DFT results

[r2SCAN+rVV10] low-k organosilicate glass (SiCOH) with a 1:3 CH3:Si ratio (Si30C10O55H30 supercell), reaction Si-O + HCl → Si-Cl + H-O of one molecule with one Si-O bond, at the bond with the lowest transition state found (remark: barely checked against measurements; the glass is a bond-switching model; probably about 0.2 eV too low, to judge by coupled cluster on molecules): barrier height from the molecule's lowest-energy configuration adjacent to the bond = 1.16 eV
[PBEsol] magnesium impurity at the Σ5 (310)[001] symmetric tilt boundary in fcc copper, 1.24 solute atoms per nm² (remark: the same calculation in r2SCAN missed its lab check): minimum segregation energy over all sites, relative to the most stable bulk Cu site (negative if bound) = -0.96 eV
[r2SCAN+rVV10] antipolar orthorhombic (Pbca) HfO2 with V on 12.5% of the cation sites and charge-compensating vacancies on 3.12% of the cation sites, stress-free, one quasi-random Hf27V4O64 cell: average Bader charge per V atom = 2.33 e, average Bader charge per Hf atom = 2.73 e, average Bader charge per O atom = -1.29 e
[optB88-vdW//rev-vdW-DF2] reaction Rh(acac)(cod)* → Rh(CH3C(O)CHC(CH2)O)(cod)* + H* on Rh(111) precovered with 2.5 CH3 per nm², 1.57 nm² cell, acac: acetylacetonate, cod: 1,5-cyclooctadiene (remark: the same calculation in rev-vdW-DF2 missed its lab check on clean surfaces' barriers; the search may have missed a lower arrangement of the layer): ΔEa,app (covered − clean), with gas-phase reference states = -0.33 eV
[rev-vdW-DF2] atomic H adsorbed on Ru(10-15) (remark: this method missed its lab check): E_f [reference species: H2(g)] = -0.64 eV
[HSE06] InGaZnO4 (space group P2/m), Se substitutional on O, Ga and Zn ordered in rows, charge +1, spin 1/2, on the O site with 2 Ga and 2 Zn at a mean 2.03 Å, about Cs symmetry, nucleus: O with 2 Ga at 1.88 Å and 1 Zn at 2.03 Å, 2.92 Å from the atom with the most spin (remark: this charge is never the stable one): ¹⁷O HFC principal value Aii (lowest in magnitude) = -14.6 MHz, ¹⁷O HFC principal value Aii (second largest in magnitude) = -14.7 MHz, ¹⁷O principal hyperfine coupling constant (largest in magnitude) = -36.5 MHz, core-polarisation term of the isotropic ¹⁷O HFCC = 5.76 MHz
[a collision-limit estimate on CCSD(T)//PBE0-D3(BJ)] the gas-phase reaction Cu(MeCp)2 → Cu(MeCp) + MeCp (remark: not checked against measurements; a large T1 diagnostic): log₁₀ of the upper-bound high-pressure-limit rate coefficient in s⁻¹ at 200 °C = -4.2, log₁₀ of the upper-bound high-pressure-limit rate coefficient in s⁻¹ at 300 °C = -0.1, log₁₀ of the upper-bound high-pressure-limit rate coefficient in s⁻¹ at 400 °C = 2.8
[ωB97X-D3(BJ)] gaseous GeH2I⁺, singlet, cation of: iodogermyl radical: ZPE = 0.424 eV
[r2SCAN+rVV10] a free-standing (001) film of 6 cation layers cut from polar orthorhombic (Pca21) ZrO2, polar axis c, at -1.5% biaxial strain, bare, faces named by its polarization as cut (remark: this method missed its lab check; the film left that phase as it relaxed, and what it became depends on the search): bulk-referenced out-of-plane strain between cation planes 1 and 2 (labeled from the face with positive bound polarization charge) = 3.2 %, bulk-referenced out-of-plane strain between cation planes 2 and 3 (labeled from the face with positive bound polarization charge) = 2.4 %, bulk-referenced out-of-plane strain between cation planes 3 and 4 (labeled from the face with positive bound polarization charge) = 2.1 %, bulk-referenced out-of-plane strain between cation planes 4 and 5 (labeled from the face with positive bound polarization charge) = 2.4 %, bulk-referenced out-of-plane strain between cation planes 5 and 6 (labeled from the face with positive bound polarization charge) = 3.2 %
[rev-vdW-DF2] elementary step CH3CH(CH3)NCCHNC(CH)CH3* → CH3CH(CH3)NCCHNC(C)CH3* + H* at the Al/Co-terminated (110) surface of CoAl (remark: this method missed its lab check; the program warned about an electronic state): activation energy (Ea) relative to the adsorbed reactant state = 0.73 eV
[r2SCAN+rVV10 with PBEsol's Born charges and ε∞] perovskite phase of LaLuO3, (001) film at +1% biaxial strain, space group P21/m, pseudocubic axes a ≤ b, single domain at 0 K and fixed strain (remark: not checked against measurements): secant permittivity along the film normal between ±1 MV/cm = 26.6, field-induced polarization perpendicular to the film at 1 MV/cm = 2.27 μC/cm², electrostatic energy density stored at 1 MV/cm along the film normal = 1.15 J/cm³
[r2SCAN+rVV10] surface formed by adsorbing HCl on bare rutile SnO2(110) at an areal density of 4.7 nm⁻², 1.29 nm² cell (remark: sensitive to the slab's thickness): mean Bader charge of added Cl bonded to 1 Sn = -0.60 e, mean Cl-Sn bond distance for added Cl coordinated to 1 Sn = 2.397 Å
[PBEsol + Landauer transport] interstitial C at the asymmetric 48.9° grain boundary (1 -4 0)/(-10 -2 7) (Σ51) in bcc Mo, site ranked 10 of 123 from the most stable by a learned potential, 0.81 solute atoms per nm² (remark: the same calculation in r2SCAN missed its lab check on pure metals' clean boundaries; the solute changed the boundary's structure): additional specific resistance due to the solute = -0.016 fΩ m², AR = 0.966 fΩ m², R̄ (incident from (1 -4 0) grain) = 55.9 %, R̄ (incident from (-10 -2 7) grain) = 53.6 %, conductance per area from the Landauer formula = 0.5669 ×10¹⁵ S/m²
[r2SCAN with HSE06 band edges + a hydrogenic model with r2SCAN's band mass] zinc-blende CdS (space group F-43m), B on Cd's site (remark: this method missed its lab check): charge-state transition level (+/0) referenced to the VBM = 2.08 eV, charge-state transition level (+/0) under the CBM = 0.03 eV
[PBEsol] lanthanum-doped Al0.75Sc0.25N, hexagonal BN-like polymorph with planarity enforced, 16.7% cation-site doping, stress-free, one quasi-random Al28Sc12La8N48 cell (remark: not checked against measurements): total energy relative to the wurtzite structure = 139.5 meV per formula unit
[rev-vdW-DF2] the reaction CHNH2* → CHNH* + H* on Si-terminated ZrSi2(021) (axes c < a < b) (remark: this method missed its lab check): activation energy (Ea) relative to the adsorbed reactant state = 0.82 eV